{"compound": "Si(100)-2×1:H, with a single H on every dimer atom", "system": "reaction Si-H* + PCl3 → Si-Cl* + PHCl2, 1.18 nm² surface unit cell", "method": "optB88-vdW//r2SCAN+rVV10", "remark": "not checked against measurements", "reaction energy (from the separated reactants to the adsorbed products) [eV]": -0.94, "reaction energy (from the separated reactants to the separated products) [eV]": -0.56, "desorption energy of the gaseous product [eV]": 0.38}
{"compound": "acetic acid adsorbed on bare CoSi2(111), ending in a Si-Co-Si trilayer", "system": "adsorbed without dissociation, 0.91/nm²", "method": "r2SCAN+rVV10", "remark": "at best metastable, as a reacted form is lower in r2SCAN+rVV10", "net Bader charge on the adsorbate [e]": -0.17, "work function change on adsorption [eV]": -1.31}